Calculated properties

Crystal; Space group; Case; Method; Remark; Result
baddeleyite-type hafnium(IV) oxide; -; Cu(i) defect, net spin 0 μB at charge +3 and 1 μB at charge +2; HSE06; such values missed their lab check; emission width at 0 K (electron capture at charge +3) 0.59 eV
interstitial oxygen in amorphous InGaZnO4 quenched at 3 K/ps; -; -; r²SCAN; "a learned potential made the glass; not checked against measurements, and a related check on crystals missed"; "standard deviation over sites of the transition level (0/-2) 0.16 eV; standard deviation over sites of the transition level above valence band (0/-2) 0.14 eV"
adlayer of atomic N on N-terminated ε-TaN(10-11); -; 1.12 nm² cell; rev-vdW-DF2; "not checked against measurements; the surface itself rearranges; lies above a mixture of thinner and denser layers in rev-vdW-DF2"; "mean formation energy per adsorbate (8.0 per nm², against N2(g)) -0.18 eV; mean formation energy per adsorbate (8.9 per nm², against N2(g)) -0.07 eV"
isolated neutral Cu–Lu diatomic system; -; lowest electronic state found, spin-unrestricted; scalar-relativistic r2SCAN; -; "expectation value of S² (1.4 Å apart) 2.17; expectation value of S² (1.5 Å apart) 2.15; expectation value of S² (1.6 Å apart) 2.01; expectation value of S² (1.8 Å apart) 2.02; expectation value of S² (2 Å apart) 0.00; expectation value of S² (2.2 Å apart) 0.00"
H interstitial at SiO2/polar GaN interfaces; -; 4.8 Å into the GaN from interface 2, the N face, (000-1), of GaN against SiO2, bonded to 1 N at charge +1, bonded to 3 Ga at charge -1; HSE06; "one site in one model; a metastable level; this method missed its lab check"; "vertical level above valence band of GaN (charge 0 to -1) 2.94 eV; relaxation energy after the vertical transition (charge 0 to -1) 1.09 eV; vertical level above valence band of GaN (charge -1 to 0) 0.99 eV; relaxation energy after the vertical transition (charge -1 to 0) 0.86 eV; mass-weighted displacement ΔQ between the charge states (0/-1) 2.2 amu^½ Å"
diamond cubic Si; Fd-3m; Bi on Si's site next to interstitial Cl, charge 0, C1 but nearly Cs symmetry, local vibrational mode: the only one, mostly of atoms other than the defect's Cl; PBEsol at r2SCAN's lattice; may depend on the cell's size and k-points; harmonic wavenumber 519 cm-1
gaseous NiHI; -; name: hydridoiodonickel; ωB97M-V without VV10//ωB97X-D3(BJ); -; dipole moment 2.15 D
gaseous Ti(OtBu); -; name: (tert-butoxo)titanium; ωB97M-V without VV10//ωB97X-D3(BJ); "not checked against measurements; a ground state's spin is unsure"; mean static electronic polarizability 22.1 Å³